{"formula": "ZnSc2GeN4", "sg": "Pm, monoclinic", "xc": "GGA-PBEsol", "bulk modulus [GPa]": 144}
{"formula": "HfTi2SiC4", "sg": "P3m1, trigonal", "xc": "PET-OMat-S+D3(BJ) (machine-learned potential)", "bulk modulus [GPa]": 162}